{"compound": "4H-SiC", "system": "Cl_C defect, 4H polytype, charge 0, spin 1/2, on the hexagonal site of C, about Cs symmetry, nucleus: Si with 4 C at 1.88 to 1.91 Å and 1 Si at 2.64 Å, 2.64 Å from the atom with the most spin, mean of 2 alike", "method": "DD-PBE0 on HSE06 geometries", "net spin on the atom (in its Voronoi cell) [electrons]": 0.057}
{"compound": "ZrO2", "space_group": "P42/nmc", "system": "interstitial Ar", "method": "hybrid DFT (HSE06)", "remark": "a lower state may be missing; the carriers may be the host's own; the host's gap may be too narrow; this method missed its lab check", "transition level above valence band (+4/+2) [eV]": 1.62, "transition level below conduction band (+4/+2) [eV]": 4.11, "transition level above valence band (+2/0) [eV]": 2.29, "transition level below conduction band (+2/0) [eV]": 3.45, "transition level above valence band (0/-1) [eV]": 5.38, "transition level below conduction band (0/-1) [eV]": 0.36}
{"compound": "wurtzite GaN with 4.17% Zn and 4.17% Sn on the cation sublattice", "system": "relaxed lattice parameters and positions (zero stress), one Ga₄₄Zn₂Sn₂N₄₈ SQS, no configurational averaging", "method": "r2SCAN+rVV10", "remark": "not checked against measurements", "longitudinal sound speed along c at open circuit [km/s]": 7.99}
{"compound": "a-Si₃N₄ with an areal density of 4.3 per nm² for NH₂ and 4.3 per nm² for NH", "system": "tricarbonyl(trimethylenemethane)ruthenium adsorbed on a full inhibitor layer of butanoic acid (bound by nPrCOOH + NH2* → C4H7O2* + NH3; 4.3 per nm²), 1.16 nm² supercell", "method": "ωB97M-V//r2SCAN+rVV10", "remark": "not checked against measurements; one patch of a glass that a learned potential made; the slab has a lower form", "molecular adsorption energy (negative if bound) [eV]": -0.62}
{"compound": "alpha-quartz SiO₂", "space_group": "P3₂21", "system": "Al_Si defect, spin magnetic moments of 1 and 0 μB in charge states 0 and -1, respectively", "method": "HISS", "remark": "such values missed their lab check", "relaxation energy (charge 0, from the geometry of charge -1) [eV]": 1.22, "Huang Rhys factor (charge 0, from the geometry of charge -1)": 24, "effective phonon energy (charge 0, along the 0/-1 configuration coordinate) [meV]": 42, "relaxation energy (charge -1, from the geometry of charge 0) [eV]": 1.77, "Huang Rhys factor (charge -1, from the geometry of charge 0)": 29, "effective phonon energy (charge -1, along the 0/-1 configuration coordinate) [meV]": 54}
{"compound": "Cl-loss channel forming NiCl(C₂H₄)⁻ in DEA to gaseous NiCl₂(C₂H₄)", "method": "PBE0-D3(BJ)//ωB97X-D3(BJ)", "remark": "not checked against measurements; the double hybrid and the other functionals disagree", "thermochemical threshold energy at 0 K [eV]": 1.35}
{"compound": "wurtzite ZnO (101̄0) slab model (space group P63mc, 2 cation layers, no substrate)", "system": "uncovered surfaces", "method": "HSE06 on r2SCAN+rVV10 geometries", "remark": "not checked against measurements; the film left that phase as it relaxed, and what it became depends on the search", "excess energy per surface area (mean of both faces, relative to the crystal) [J/m²]": 0.909, "energy relative to the bulk wurtzite (P63mc) phase [meV per cation]": 476.7, "magnitude of the difference between its faces' vacuum levels [eV]": 0.00}
{"compound": "gas-phase reaction H2O + Si(NH2)(OSiH3)3 → NH3 + Si(OH)(OSiH3)3", "system": "second reactant: a molecular model of an amino group on oxide; surface modeled: silicon oxynitride", "method": "ωB97X-D3(BJ)", "reaction entropy at 298 K and 1 bar [J/(mol K)]": 2.7, "zero-point contribution to the reaction enthalpy [kJ/mol]": 2.7}